[r²SCAN] Cu-doped ZnTe (F-43m, 5.6×10²⁰ cm⁻³, 3.12% of Zn sites substituted), regular array of uncharged dopant atoms, r2SCAN+rVV10-optimized cell of the undoped host, spin-orbit effects omitted (remark: not checked against measurements): host-core-aligned shift of the valence band maximum (VBM) with doping = 0.142 eV, Bloch spectral weight of the VB edge = 87 %, VBM weight on Cu = 11 %, energy shift of the bottom of the conduction band on doping, with the cores of the host atoms lined up = 0.040 eV, Bloch spectral weight of the CB edge = 98 %, percentage contribution of copper to the conduction band minimum (CBM) = 0.5 %
[GGA-PBEsol] one Cu adatom on the Au(111) surface biaxially compressed by 1.5% (remark: the same calculation in r2SCAN+rVV10 missed its lab check on metal adatoms): ΔE_ads from the free atom (negative = exothermic) = -2.920 eV